a photovoltaic cell's simulation (drift-diffusion, with HSE06's gap and AMSET on r²SCAN's bands) run on ordered Ga0.75Al0.25As in I-42m, No. 121, light: sun, lifetime: 1, gap: HSE06, bands: semilocal finished: cell efficiency in sunlight = 19.1 %, open-circuit voltage in sunlight = 0.97 V, short-circuit current per watt in sunlight = 242 mA/W, fill factor in sunlight = 82 %
r2SCAN run on Li15Mn4O(PO4)3P4 in P2, No. 3, (11-7) surface plane (remark: perhaps lowered by a distortion) finished: surface energy = 0.83 J/m²
r2SCAN run on MoCr2Al8 in C2/m, no spin finished: shear modulus = 106 GPa, Young's modulus = 257 GPa
r2SCAN run on Ba3B2Te6 in R-3c finished: bulk modulus = 23 GPa
r²SCAN+rVV10 run on CoGaSn2Sb3 in P-1, No. 2 finished: density = 6.32 g/cm³, energy above competing phases = 147 meV/atom, cohesive energy = 3.31 eV/atom, states at Fermi level = 0.13 per eV per atom
r²SCAN with spin-orbit coupling, self-consistent run on Fe3Ni in P4/mmm finished: self-consistent anisotropy constant K in r2SCAN = -0.39 MJ/m³, self-consistent anisotropy energy per magnetic atom in r2SCAN = -0.028 meV
r2SCAN run on ThFe10Ge2 in Immm, No. 71 finished: bulk modulus = 139 GPa
r2SCAN run on Cu3SiTe in P2/c finished: volume = 17.4 Å³ per atom
r²SCAN+U+rVV10 run on MnRuO3(SO4) in P-1, No. 2 finished: volume = 13.8 Å³ per atom
HSE06 run on OsSb2O6 in C2/c, No. 15 finished: computed band gap = 1.78 eV
the learned potential PET-MAD, at its own relaxed structure and not DFT's run on LaHfSbO5 in I-4m2, No. 119 finished: volume in a learned potential, at its own relaxed structure = 15.16 Å³ per atom, formation energy in a learned potential, at its own relaxed structures = -2.988 eV per atom, energy above rivals in a learned potential, at its own relaxed structures = 108 meV per atom
r2SCAN run on Mn2Ru2RhSn in P-3m1 finished: magnetic moment = 0.00 μB per atom
r2SCAN run on CrCo7Ga16 in P4/mmm, No. 123 finished: largest atomic moment = 2.90 μB, magnetisation = 0.00 T, size of the spin polarisation at Fermi level = 0.00 %, lead of parallel spins over the best other order = -6 meV per magnetic atom
r2SCAN run on ZnInSbTe in P3m1, No. 156 finished: bulk modulus = 39 GPa
r2SCAN run on Ti2Co3CuGa2 in P42/mcm, No. 132 finished: formation energy = -0.43 eV per atom
r2SCAN run on BeMoO4 in I-4, (100) surface finished: ionization energy = 8.73 eV
r2SCAN run on Ni4Si3 in I-43d, No. 220, (310) surface plane, NSP calculation finished: surface energy = 1.00 J/m²
r²SCAN+rVV10 run on MgAlPO in Pca21, No. 29 finished: volume = 15.6 Å³ per atom
r2SCAN run on Cs2NiAs2 in Cmcm, (010) surface, no spin finished: surface energy = 0.17 J/m²
r2SCAN run on HfZrWAu in P4/nmm finished: volume = 19.1 Å³ per atom
r²SCAN+rVV10 run on Cr2RuS5 in C2/c finished: volume = 16.1 Å³ per atom
DD-r²SCANH with spin-orbit coupling run on cubic double perovskite BYNO finished: excess of the least direct gap over the band gap by DD-r2SCANH = 0.00 eV
PBEsol+DMFT at 600 K run on VSi2N4 in P63/mmc, No. 194, double counting: following, bands: pbesol, kelvin: 600 finished: magnetic ions' share of the states at the poorer edge of the gap by DMFT, taken as 0 if there is no gap or a wide band sets it = 0.00 %
DD-RSH-CAM run on potassium cyanide in P63mc, No. 186 finished: computed band gap = 11.44 eV